First-principles data

C$_{7}$H$_{3}$IN$_{4}$ in P2$_{1}$, no. 4, at p = 3 GPa by BEEF-vdW => theoretical smallest direct gap 2.325 eV